Computed values

- NbO (niobium monoxide) (space group Pm-3m), O-site H, 1 in 12: SevenNet-0 (machine-learned potential) substitution energy 5.1 eV
- YBiO2I2, Br substituting for I (next to 1 Bi, 4 I, 4 O and 4 Y) in a sheet, 1 in 8: r2SCAN+D3(BJ) (remark: doubtful) E<sub>vac</sub> − E<sub>CBM</sub> 4.1 eV
- Hf<sub>3</sub>TiP<sub>4</sub>, (11-20)-oriented film, about 7 Å thick: DFT-HSE06 calculated VBM–CBM gap 0.0 eV
- SrCaZnAs<sub>2</sub> (space group Cmc2<sub>1</sub>), As-site Si (6-fold site), 1 in 12: DFT-HSE06 substitution energy 2.7 eV
- cubic Cs2WBr6 (111) (space group Fm-3m), film thickness 18.3 Å: DFT-PBEsol vacuum work function 4.0 eV
- SiBi<sub>4</sub>Te<sub>7</sub> (space group P-3m1): DFT-HSE06 (remark: doubtful: it includes the strain energy of another functional's geometry) heat of formation -0.2 eV/atom
- MgSc3Ir2 (space group P4/mmm), Cd substituting for Mg, 1 in 4: DFT-HSE06 density of states within about 0.4 eV of the Fermi energy 0.317 states/eV per atom
- Cu2Ti3CrS8 (space group R-3m): r2SCAN+rVV10 (remark: not the ground state; doubtful) DOS spin polarization near E<sub>F</sub> -21.55 %